Simulation summary

Q: What does DFT-LDA give for the (100) surface of β-Ga2O3 (C2/m) (17.9 Å film)?
A: The IP is 7.29 eV.